orthorhombic HfNb$_{5}$Mo$_{6}$ in Immm by r2SCAN → ΔE$_{f}$ -0.10 eV/atom
trigonal Mg$_{2}$Ti in P$\bar{3}$m1 by r2SCAN → ΔE$_{f}$ 0.06 eV/atom
cubic Al$_{12}$Si in Im$\bar{3}$ by r2SCAN → ΔE$_{f}$ 0.13 eV/atom
trigonal Ta$_{3}$Se$_{4}$S$_{2}$ in P3m1 by r2SCAN+rVV10 → ΔE$_{f}$ -1.01 eV/atom
tetragonal Ce$_{3}$V$_{2}$N$_{6}$ in I4/mmm by r2SCAN → ΔE$_{f}$ -1.58 eV/atom
monoclinic NaPtO(SO$_{4}$) in C2/c by r2SCAN → ΔE$_{f}$ -1.31 eV/atom
orthorhombic Sc$_{2}$Ag$_{4}$Zn$_{5}$ in Fmmm by r2SCAN → ΔE$_{f}$ -0.16 eV/atom
monoclinic CsFeCrCl$_{6}$ in C2 by r2SCAN+U+rVV10 → ΔE$_{f}$ -1.56 eV/atom
orthorhombic BaPd$_{2}$Ge$_{3}$ in Cmcm by r2SCAN → ΔE$_{f}$ -0.52 eV/atom
tetragonal Rb$_{2}$TcBrCl$_{5}$ in I4mm by r2SCAN+rVV10 → ΔE$_{f}$ -1.68 eV/atom
NaCu2AmF8 in I422 by r2SCAN+U → ΔE$_{f}$ -2.80 eV/atom
monoclinic LiNb$_{10}$O$_{18}$ in P2$_{1}$/c by r2SCAN → ΔE$_{f}$ -2.66 eV/atom
C13H18N2O4 in Cc by r2SCAN+rVV10 → ΔE$_{f}$ -0.35 eV/atom
orthorhombic SrCu$_{3}$Al$_{5}$ in Cmcm by r2SCAN → ΔE$_{f}$ -0.28 eV/atom
monoclinic Ti$_{2}$CoGe$_{2}$ in C2/m by r2SCAN → ΔE$_{f}$ -0.54 eV/atom
Sc6MgHf2 in P-6m2 by r2SCAN → ΔE$_{f}$ 0.05 eV/atom
tetragonal Mg$_{5}$Ag$_{4}$Ge in P4/mmm by r2SCAN → ΔE$_{f}$ -0.17 eV/atom
hexagonal CsF$_{5}$ in P6$_{3}$/mmc by r2SCAN → ΔE$_{f}$ -1.01 eV/atom
SrRh(BO3)2 in R-3 by r2SCAN → ΔE$_{f}$ -2.25 eV/atom
Rb2Li2PuO4 in C2/m by r2SCAN+U → ΔE$_{f}$ -2.37 eV/atom
hexagonal Sc$_{5}$HfIn$_{3}$ in P6$_{3}$/mcm by r2SCAN → ΔE$_{f}$ -0.42 eV/atom
orthorhombic MnCu$_{4}$Al in Cmmm by r2SCAN → ΔE$_{f}$ -0.15 eV/atom
Zr4Cu3Ga in Pmm2 by r2SCAN → ΔE$_{f}$ -0.26 eV/atom
cubic Tl$_{2}$BiNpO$_{6}$ in Fm$\bar{3}$m by r2SCAN → ΔE$_{f}$ -1.76 eV/atom
tetragonal CaScZn$_{2}$ in P4/mmm by r2SCAN → ΔE$_{f}$ -0.32 eV/atom
Y4IrPd3 in P4/mmm by r2SCAN → ΔE$_{f}$ -0.89 eV/atom
tetragonal Sn$_{5}$SeS$_{4}$ in I4/mmm by r2SCAN+rVV10 → ΔE$_{f}$ -0.42 eV/atom
rhombohedral CsRbGa$_{2}$H$_{8}$ in R$\bar{3}$m by r2SCAN → ΔE$_{f}$ -0.26 eV/atom
monoclinic AgHg$_{3}$F$_{7}$ in C2/m by r2SCAN → ΔE$_{f}$ -1.48 eV/atom
Ba12IrAg6 in R-3 by r2SCAN → ΔE$_{f}$ -0.18 eV/atom
monoclinic Fr$_{2}$SiS$_{3}$ in C2/m by r2SCAN+rVV10 → ΔE$_{f}$ -1.31 eV/atom
orthorhombic Fe$_{2}$Ni$_{3}$Rh in Cmmm by r2SCAN → ΔE$_{f}$ -0.12 eV/atom